Simulation summary

crystal  space group  system  method  remark  result
Ag2S (silver sulphide)  P4/nmm  -  r²SCAN + SOC  -  valence-band spin splitting 0.00 meV; k-linear spin-splitting coefficient of the valence band 0.00 eV Å; CB spin splitting 0.00 meV; k-linear conduction-band spin-splitting coefficient 0.00 eV Å
BaZrSi2O7  P21/c  -  r²SCAN  -  volume 14.1 Å^3/atom
K3PmY2Te6  C2/m  -  r²SCAN+rVV10  -  ΔEf -1.67 eV atom⁻¹
IrPdSn2  Pmc21  -  r²SCAN  metallic, and in good metals electrons carry most of the heat  bulk modulus divided by modulus of rigidity 2.40; longitudinal elastic wave velocity (vl) 3.93 km s⁻¹; transverse sound velocity 2.03 km s⁻¹; vm 2.28 km s⁻¹; θ_Debye 252 K; minimum lattice thermal conductivity κ_min 0.62 W/mK
ScHfPd4  C2/m  -  r²SCAN  -  volume 16.8 Å^3/atom
CaZr(SO4)3  R3c  -  r²SCAN  -  convex hull distance ΔE_hull 2 meV atom⁻¹; energy of cohesion 5.15 eV atom⁻¹; volumetric mass density 2.53 g/cm3
CoPtAsO6  P-31c  -  r²SCAN+U  -  intraband plasma frequency 1.47 eV; Fermi velocity vF (rms) 1.59 ×10⁵ m/s; product of resistivity and mean free path 37.4 ×10⁻¹⁶ Ω m²; lowest Drude plasma frequency 1.38 eV; maximum plasma energy ħω_p 1.65 eV; product of bulk resistivity and mean free path (ρ0λ) along the optimal axis 31.9 ×10⁻¹⁶ Ω m²
C8H8Cu3Na2O16  P-1  -  r²SCAN+rVV10  -  bulk modulus 19 GPa
Ba2FeInO5  Imma  -  r²SCAN+U  -  average electron effective mass 0.46 m0
Na2MnNp2S6  C2/m  -  r²SCAN  -  me* (2° from [100]) 18 m0; b-axis electron effective mass 24 m0
MgRu3B4  Cmcm  99Ru Mössbauer effect  r²SCAN  -  average isomer shift relative to Ru metal -0.17 mm/s
Y6Mg23Au  Fm-3m  -  r²SCAN  -  occupation n_4d per Y atom 2.5; yttrium 4d band centre (filled states only, Fermi level at zero) -1.24 eV; occupation n_5d per Au atom 9.5; gold 5d band centre (filled states only, Fermi level at zero) -5.34 eV